Q: What does PBEsol give for Y2GaAl4Si (Amm2) (-1.5% biaxial strain in the (001) plane) (remark: doubtful)?
A: The energy relative to the unstrained structure is 2.087 meV per atom.